| Crystal | Symmetry | System | Theory | Remark | Result |
|---|---|---|---|---|---|
| organosilicate glass (SiCOH) with two methyl groups to three Si (modelled as Si27C18O45H54) | - | reaction Si-CH3 + HBr → Si-Br + CH4 of one molecule with one Si-CH3 bond, at one 1.84 Å bond picked as typical, with the attacked Si bonded to 3 O and 1 C, and the leaving C to 3 H and 1 Si at angles of 110°, 112° and 112° to the bond | r2SCAN+rVV10 | this method missed its lab check on reaction energies; the glass is a bond-switching model | reaction free energy ΔG (T = 25 °C, p = 1 bar for each gas, byproduct desorbed into the gas) -0.87 eV; reaction free energy ΔG (T = 400 °C, p = 1 bar for each gas, byproduct desorbed into the gas) -0.82 eV; reaction free energy ΔG (T = 900 °C, p = 1 bar for each gas, byproduct desorbed into the gas) -0.72 eV |
| rocksalt zirconium(III) nitride | Fm-3m, No. 225 | Cr(Zr) | GGA-PBEsol | not checked against measurements | relaxation volume ΔV_rel -5.5 Å3; site-projected magnetic moment at the solute, μ_solute 2.1 Bohr magnetons; difference in total spin moment between the defective and perfect supercells, M(defect) − M(perfect) 1.9 Bohr magnetons; strain derivative of the formation energy under tensile biaxial strain in the (001) plane 148 meV/%; dE_f/dε (uniaxial stress ∥ [100], tensile ε > 0) 62 meV/% |